Simulation summary

* Zn4S3O [P-43m]: PET-OMAD-S+D3(BJ) (machine-learned potential) incompressibility 94 GPa
* BiInSe3 [P2_1/m], 2D form, 1 layer: PBEsol+D3 (remark: doubtful: it includes the strain energy of another functional's geometry) E_f -0.37 eV atom⁻¹
* SbBr3 [C2/m], 2D form, 2 layers: LDA theoretical energy band gap 2.25 eV
* LiPt6Cd [P4/mmm], nickel-for-cadmium substitution, 1 in 4: PBEsol mean density of states in a window of roughly ±0.4 eV centred on E_F 0.800 states/eV per atom, near-E_F spin polarization -1.64 %
* LiPd2Sn, (110) film, about 9 Å thick, with Hf for the outermost Sn: PBE ⟨d_NN⟩ 2.668 angstrom, vertical distance between the top and bottom atoms 7.192 angstrom, nearest-neighbour distance from a substitution site to the rest of the slab 2.625 angstrom
* SnBiSbTe4 [R3m], sheet, 2 layers: optB88-vdW theoretical minimum vertical band gap 0.470 eV
* AlTaCSi [R3m], (11-20) surface, 6.1 Å film: revPBE work function Φ 3.95 eV
* NbN [Fm-3m]: PBE mean density of states in a window of roughly ±0.4 eV centred on E_F 0.545 states/eV per atom